Computed values

DFT (r2SCAN) predicts that cubic intermetallic NiPd3Cu4 (Im-3m) has a highest magnetic moment on any atom of 0.79 μ_B, a magnetization of 0.09 T, an abs((N_↑ − N_↓)/(N_↑ + N_↓)) at EF of 51 % and an energy of the lowest non-ferromagnetic order relative to the ferromagnetic state of 11 meV per magnetic atom.
r2SCAN+rVV10 gives monoclinic manganese vanadium telluride Mn2VTe5 (C2/m) a highest magnetic moment on any atom of 3.91 μ_B, a magnetization of 0.50 T, an abs((N_↑ − N_↓)/(N_↑ + N_↓)) at EF of 80 % and an energy of the lowest non-ferromagnetic order relative to the ferromagnetic state of 46 meV per magnetic atom.
r2SCANh gives K2Cu3O4 (C2/m) a highest magnetic moment on any atom of 0.65 μ_B, a magnetization of 0.00 T and an energy of the lowest non-ferromagnetic order relative to the ferromagnetic state of -10 meV per magnetic atom.
r2SCAN+rVV10 predicts that ZnMn3Te4 (P-3m1) has a highest magnetic moment on any atom of 4.24 μ_B, a magnetization of 0.00 T and an energy of the lowest non-ferromagnetic order relative to the ferromagnetic state of -264 meV per magnetic atom.
DFT (r2SCAN) gives tetragonal intermetallic ZrCo5Rh4 (P4/m) a highest magnetic moment on any atom of 2.16 μ_B, a magnetization of 1.06 T, an abs((N_↑ − N_↓)/(N_↑ + N_↓)) at EF of 39 % and an energy of the lowest non-ferromagnetic order relative to the ferromagnetic state of 42 meV per magnetic atom.
r2SCAN+U gives HoCdMnScO6 (P4/nmm) (remark: 4f moments left out) a highest magnetic moment on any atom of 2.47 μ_B, a magnetization of 0.00 T and an energy of the lowest non-ferromagnetic order relative to the ferromagnetic state of -17.4 meV per magnetic atom.
DFT (r2SCAN) predicts that tetragonal palladium silicide Pd8Si (P4/mmm) (remark: the magnetic order is undecided) has a highest magnetic moment on any atom of 0.29 μ_B, a magnetization of 0.06 T, an abs((N_↑ − N_↓)/(N_↑ + N_↓)) at EF of 42 % and an energy of the lowest non-ferromagnetic order relative to the ferromagnetic state of 0.0 meV per magnetic atom.
r2SCAN+U predicts that cubic titanium monoxide (Pm-3m) has a highest magnetic moment on any atom of 0.69 μ_B, a magnetization of 0.30 T, an abs((N_↑ − N_↓)/(N_↑ + N_↓)) at EF of 3 % and an energy of the lowest non-ferromagnetic order relative to the ferromagnetic state of 11 meV per magnetic atom.